Compound; Space group; System; Functional; Fundamental gap from single-shot GW on top of r²SCAN [eV]; Smallest same-spin direct gap from G0W0 on top of r²SCAN [eV]; CBM spin splitting (G0W0, r²SCAN starting point) [eV]; Spin splitting ΔE_VBM (G₀W₀/r²SCAN) [eV]
inverse trirutile Cr2WO6; P42/mnm; start: r²SCAN; G0W0@r2SCAN; 1.99; 2.20; 0.00; 0.00